First-principles data

## La₇Pd₃ in P6₃mc
anisotropic Eliashberg theory in r2SCAN results
anisotropic Eliashberg T_c (r2SCAN, with any spin-orbit correction): 2.9 K

## AsCTi₃ in Cmcm
anisotropic Eliashberg theory in r2SCAN results
anisotropic Eliashberg T_c (r2SCAN, with any spin-orbit correction): 0.0 K

## Ag₃S₄Si in I4̄2m
anisotropic Eliashberg theory in r2SCAN results
anisotropic Eliashberg T_c (r2SCAN, with any spin-orbit correction): 3.6 K

## Li4CuGa3 in R3m, spin-orbit: if heavy
anisotropic Eliashberg theory in r2SCAN results
anisotropic Eliashberg T_c (r2SCAN, with any spin-orbit correction): 0.2 K

## V2Al3 in P4/m, spin-orbit: if heavy
anisotropic Eliashberg theory in r2SCAN results
anisotropic Eliashberg T_c (r2SCAN, with any spin-orbit correction): 1.1 K

## CNiZr₃ in Cmcm
anisotropic Eliashberg theory in r2SCAN results
anisotropic Eliashberg T_c (r2SCAN, with any spin-orbit correction): 0.0 K

## Y3ZrN4 in Cmmm
anisotropic Eliashberg theory in r2SCAN results
anisotropic Eliashberg T_c (r2SCAN, with any spin-orbit correction): 0.7 K

## Al₂C₃V₅ in R3̄m
anisotropic Eliashberg theory in r2SCAN results
anisotropic Eliashberg T_c (r2SCAN, with any spin-orbit correction): 0.0 K

## CuPd₂Si₄ in R3̄m
anisotropic Eliashberg theory in r2SCAN results
anisotropic Eliashberg T_c (r2SCAN, with any spin-orbit correction): 7.2 K

## diindium sulfide in P3̄m1
anisotropic Eliashberg theory in r2SCAN results
anisotropic Eliashberg T_c (r2SCAN, with any spin-orbit correction): 7.1 K

## Ni₂P₂YZr in P6₃/mmc
anisotropic Eliashberg theory in r2SCAN results
anisotropic Eliashberg T_c (r2SCAN, with any spin-orbit correction): 0.0 K

## Ag₄BaSr₂ in Immm
anisotropic Eliashberg theory in r2SCAN results
anisotropic Eliashberg T_c (r2SCAN, with any spin-orbit correction): 0.0 K

## Ni₃Si₄ in R3̄m
anisotropic Eliashberg theory in r2SCAN results
anisotropic Eliashberg T_c (r2SCAN, with any spin-orbit correction): 0.9 K

## MgOY₃ in Pm3̄m
anisotropic Eliashberg theory in r2SCAN results
anisotropic Eliashberg T_c (r2SCAN, with any spin-orbit correction): 0.0 K

## bcc columbium
anisotropic Eliashberg theory in r2SCAN results
anisotropic Eliashberg T_c (r2SCAN, with any spin-orbit correction): 16.8 K

## TiAl3-type Ga₃Nb
anisotropic Eliashberg theory in r2SCAN results
anisotropic Eliashberg T_c (r2SCAN, with any spin-orbit correction): 0.0 K

## Al₄NiRu₃ in Im3̄m, spin-orbit: if heavy
anisotropic Eliashberg theory in r2SCAN results
anisotropic Eliashberg T_c (r2SCAN, with any spin-orbit correction): 0.0 K

## InS₄Y₈ in I4/m
anisotropic Eliashberg theory in r2SCAN results
anisotropic Eliashberg T_c (r2SCAN, with any spin-orbit correction): 0.0 K

## ZrNbSi in Pnma
anisotropic Eliashberg theory in r2SCAN results
anisotropic Eliashberg T_c (r2SCAN, with any spin-orbit correction): 0.0 K

## In₃ZnZr₂ in I4̄m2, spin-orbit: if heavy
anisotropic Eliashberg theory in r2SCAN results
anisotropic Eliashberg T_c (r2SCAN, with any spin-orbit correction): 0.0 K

## CuScSi in Pnma, spin-orbit: if heavy
anisotropic Eliashberg theory in r2SCAN results
anisotropic Eliashberg T_c (r2SCAN, with any spin-orbit correction): 0.0 K

## Mg2ZrN2 in P-3m1
anisotropic Eliashberg theory in r2SCAN results
anisotropic Eliashberg T_c (r2SCAN, with any spin-orbit correction): 0.3 K

## MnP-type rhodium monoarsenide
anisotropic Eliashberg theory in r2SCAN results
anisotropic Eliashberg T_c (r2SCAN, with any spin-orbit correction): 0.7 K

## AlTi4N3 in P63/mmc
anisotropic Eliashberg theory in r2SCAN results
anisotropic Eliashberg T_c (r2SCAN, with any spin-orbit correction): 0.0 K

## SrPd4P2 in P42/mnm
anisotropic Eliashberg theory in r2SCAN results
anisotropic Eliashberg T_c (r2SCAN, with any spin-orbit correction): 0.6 K

## Nb2C in Pnma
anisotropic Eliashberg theory in r2SCAN results
anisotropic Eliashberg T_c (r2SCAN, with any spin-orbit correction): 0.0 K

## CuLaMg₄ in P6̄2m
anisotropic Eliashberg theory in r2SCAN results
anisotropic Eliashberg T_c (r2SCAN, with any spin-orbit correction): 0.0 K

## As₂La₃Se in Immm
anisotropic Eliashberg theory in r2SCAN results
anisotropic Eliashberg T_c (r2SCAN, with any spin-orbit correction): 0.0 K

## CrB-type NbB in Cmcm
anisotropic Eliashberg theory in r2SCAN results
anisotropic Eliashberg T_c (r2SCAN, with any spin-orbit correction): 0.0 K

## Rh₂Zn₃ in I4/mmm, spin-orbit: if heavy
anisotropic Eliashberg theory in r2SCAN results
anisotropic Eliashberg T_c (r2SCAN, with any spin-orbit correction): 0.0 K

## Nb₂S in C2/m
anisotropic Eliashberg theory in r2SCAN results
anisotropic Eliashberg T_c (r2SCAN, with any spin-orbit correction): 3.9 K

## As₃SeZr₂ in P4mm
anisotropic Eliashberg theory in r2SCAN results
anisotropic Eliashberg T_c (r2SCAN, with any spin-orbit correction): 0.0 K